Simulation summary

KBi(IO3)4 in P21212, No. 18 by r2SCAN+rVV10 -> volume 15 Å^3/atom
LiScCu2Sb2 in R3m by hybrid DFT (HSE06) -> formation energy per atom -0.6 eV/atom
CaRe2O8 in P4/nnc, No. 126 by hybrid DFT (HSE06) -> calculated direct gap E_g^dir 5.61 eV
CaSmCuCoO6 in Cm, No. 8 by DFT (r2SCAN) (remark: 4f moments left out) -> maximum local magnetic moment 0.92 μB, magnetization 0.00 T, energy by which FM order is favored over the best competing order -4 meV per magnetic atom
Li2RuSi in P4/nmm, No. 129 by DFT (r2SCAN) -> majority-minus-minority spin polarisation of the current 0.0 %
BiBrCl2 in Immm, No. 71 by r2SCAN+D4 -> crystal density 4.65 g/cc, energy relative to the most stable decomposition products 52 meV per atom
CaCuZnP2 in P3m1, No. 156 by r2SCAN+rVV10 -> magnetic moment 0.0 μB/atom
Tc2SeS3 in Imm2, No. 44 by DFT (r2SCAN) -> calculated direct gap E_g^dir 0.51 eV
ZrNb7 in Im-3m, No. 229 by DFT (r2SCAN) -> volume 19 Å^3/atom
Hg2PCl2 in C2/m, No. 12 by r2SCAN+rVV10 -> calculated direct gap E_g^dir 2.54 eV
Cu2SiSe3 in Cc, No. 9 by r2SCAN+rVV10 -> magnetic moment 0.0 μB/atom
Ti2BeSi in Amm2, No. 38 by DFT (r2SCAN) -> formation energy per atom -0.5 eV/atom
InAlS3 in Cmc21, No. 36 by r2SCAN+rVV10 -> crystal density 3.55 g/cc, energy relative to the most stable decomposition products 3 meV per atom, cohesive energy (E_coh) 4.14 eV/atom
Li2Pt2B in Pbam, No. 55 by DFT (PBEsol) -> electrical resistivity at 300 K 13 μΩ cm
Cs2AgSbBr6 in P-3m1 by DD-r2SCANH with spin-orbit coupling -> calculated band gap E_g 3.8 eV [experiment: Cs2AgSbBr6 (double perovskite, Fm-3m): band gap 1.64 eV (indirect)]
Li4Ag2PbSi in R-3m, No. 166 by r2SCAN+rVV10 -> formation energy per atom -0.2 eV/atom